Simulation summary

* MnRb₂CsO₄ [I4̄2m, tetragonal]: r²SCAN largest local spin magnetic moment μ_spin 1.565 μ_B
* Mg₂GeSn₃O₆ [Cm, monoclinic]: GGA-PBEsol mean atomic volume 17.1 A^3/atom
* KBiCl6 [R-3m]: HSEsol calculated band gap 1.73 eV
* C12H14N2O2Te4 [P21/c]: TM calculated band gap 0.71 eV
* Zr2TiWSi4 [Pm], +1.5% biaxial strain in the (001) plane: GGA-PBEsol mean atomic volume 15.9 A^3/atom
* Cr3Al4 [I4/mmm], -1.6% biaxial strain in the (001) plane: GGA-PBEsol mean atomic volume 13.0 A^3/atom
* ordered Hf₀.₂Ti₀.₈W [P4/mmm, tetragonal]: TM density of electronic states g(E) within roughly 0.2 eV on either side of the Fermi level 1.560 states/eV per atom
* GaScB₂O₆ [R3̄, rhombohedral]: GW (G0W0@r2SCAN) calculated band gap 7.49 eV
* Fe₆Si [R3̄m, rhombohedral]: MACE-MPA-0 (machine-learned potential) bulk modulus B 184 GPa
* Zr3TiSe2Te6 [P2/m]: r2SCAN+D3(BJ) E_form -1.11 eV per atom
* tetragonal CHN, at 2 GPa: HSE06+D3 mean atomic volume 11.4 A^3/atom
* CrCoY₂O₆ [R3̄, rhombohedral]: PBEsol+SOC calculated band gap 0.49 eV
* Mn3ZnSeTe3 [P3m1], on the lattice of Cd3ZnSeTe3: HSE calculated band gap 1.27 eV
* Zn₄NiZr₅ [P4/mmm, tetragonal], -0.8% biaxial strain in the (001) plane: r²SCAN strain energy 0.578 meV per atom, mean in-plane normal stress in the tension-positive convention -0.759 GPa
* Al₄PAsSb₂ [Cm, monoclinic], +3% uniaxial strain along [001]: HSE lattice parameter along the a axis 13.64 Å, b-axis lattice constant 4.110 Å, cell parameter along the c axis 7.412 Å, volumetric mass density 3.711 g/cm³, mean nearest-neighbour (NN) spacing 2.486 Å, shortest As–neighbor distance in the first coordination shell 2.478 Å
* Ga₅Fe₂Sr [Immm, orthorhombic]: GGA-PBEsol E_form -0.22 eV per atom
* Li6PO5I [F-43m], +3% biaxial strain in the (001) plane: HSE mean atomic volume 11.9 A^3/atom
* IrGdC₂ [Pnma, orthorhombic]: PBE+U mean atomic volume 12.6 A^3/atom
* ordered Al₀.₅Ga₀.₅Te [Cm, monoclinic]: TM harmonic mean of the directional hole effective masses 0.336 m₀
* Pt₅Co₂Fe [Imma, orthorhombic]: PET-OMat-S (machine-learned potential) speed of sound (shear waves, polycrystal) 2.347 km s⁻¹, θD^el 319.8 K
* Eu2InBi5 [I4/mmm]: MS-PBEl (remark: not the ground state) density of electronic states g(E) within roughly 0.2 eV on either side of the Fermi level 0.760 states/eV per atom, spin polarization near the Fermi level 34.79 %, largest local spin magnetic moment μ_spin 6.559 μ_B
* YNiIn [Pnma]: MS0 (remark: doubtful: it includes the strain energy of another functional's geometry) total-energy difference E − E_P6̄2m 18.61 meV per atom
* NiFePd₂Co₆ [Amm2, orthorhombic]: GGA-PBEsol mean atomic volume 11.5 A^3/atom
* GaIn₃As₃Sb [Amm2, orthorhombic]: r²SCAN bulk modulus B 55 GPa
* FeV2TeO5 [Cm]: vdW-DF2 calculated band gap 0.00 eV
* InRbAsH [P6₃mc, hexagonal]: vdW-DF3-opt1 lowest optical-branch frequency at the BZ center (negative for an imaginary mode) 41.71 cm-1
* LuYCl₂Br₄ [C2, monoclinic], -0.75% biaxial strain in the (001) plane: r2SCAN+D3(BJ) mean atomic volume 32.4 A^3/atom
* KGaTe2 [I-42d]: TM calculated minimum direct band gap 1.497 eV
* Sc₄PbBaO₈ [F4̄3m, cubic]: SevenNet-0 (machine-learned potential) mean atomic volume 15.1 A^3/atom
* Mn₃NP [Cmcm, orthorhombic], spins alternating (100) planes: r2SCAN+rVV10 density of electronic states g(E) within roughly 0.4 eV on either side of the Fermi level 0.391 states/eV per atom, largest local spin magnetic moment μ_spin 3.400 μ_B, energy relative to the FM-initialized state -164.0 meV per Mn atom
* Cu2ZnGeTe3Se [P1], P1 order with 42% unlike pairs: HSE calculated band gap 0.35 eV
* Au₅Mn [Amm2, orthorhombic]: PET-OMat-S (machine-learned potential) (remark: not the ground state; without LO-TO splitting) maximum zone-center phonon frequency (no LO-TO splitting) 171 cm-1